tetragonal Mg2YSi2 (space group P4/mmm), +1.6% biaxial strain in the (001) plane / WC / volume per atom: 20 A^3/atom